DFT results

* K2TeI4 (I4/mmm), Se substituting for I, 1 in 16: HSE06 lattice parameter along the a axis 8.359 Å, lattice constant c 9.180 Å, mean shortest interatomic distance from the doping site 2.440 Å, per-atom volume change ΔV/V0 -0.664 %